{"compound": "monoclinic SnCSi2O8", "space_group": "C2, no. 5", "system": "(010) biaxial strain, ε = +1.5%", "method": "DFT-PBE", "remark": "doubtful", "hole effective mass (harmonic mean over directions) [mₑ]": 3.734}
{"compound": "monoclinic Sn3S5Se", "space_group": "Cm, no. 8", "system": "+0.75% [100]/[010] shear strain", "method": "PBE+D3(BJ)", "remark": "doubtful", "hole effective mass (harmonic mean over directions) [mₑ]": 0.812}
{"compound": "goethite (HFeO2)", "space_group": "Pnma", "system": "+0.5% uniaxial strain along [100]", "method": "DFT-PBE", "hole effective mass (harmonic mean over directions) [mₑ]": 1.450, "largest atomic spin magnetic moment [μB]": 3.402, "E(ε) − E(0) [meV/atom]": 0.077, "uniaxial tensile stress (negative in compression) [GPa]": 0.750, "measured": "unstrained HFeO2 (α (goethite), Pnma): ordered moment = 4 μB (for Fe)"}
{"compound": "orthorhombic hafnium titanium oxide (HfTiO4)", "space_group": "Pmn2_1, no. 31", "system": "P = 20 GPa", "method": "DFT-PBE", "hole effective mass (harmonic mean over directions) [mₑ]": 3.528}
{"compound": "tetragonal Hg2BrI", "space_group": "I4mm, no. 107", "system": "(110) biaxial strain, ε = +2%", "method": "DFT-PBEsol", "hole effective mass (harmonic mean over directions) [mₑ]": 0.644, "E(ε) − E(0) [meV/atom]": 5.106, "mean in-plane stress (negative in compression) [GPa]": 1.202}
{"compound": "monoclinic Sn3Si2GeSe12", "space_group": "P2, no. 3", "system": "P = 2.5 GPa", "method": "DFT-PBEsol", "remark": "doubtful", "hole effective mass (harmonic mean over directions) [mₑ]": 0.551}
{"compound": "rhombohedral yttrium gallium oxide (YGaO3)", "space_group": "R-3c, no. 167", "method": "PW91", "hole effective mass (harmonic mean over directions) [mₑ]": 1.181}
{"compound": "cubic yttrium magnesium zinc selenide (Y4MgZnSe8)", "space_group": "F-43m, no. 216", "system": "P = 2 GPa", "method": "vdW-DF", "hole effective mass (harmonic mean over directions) [mₑ]": 0.440}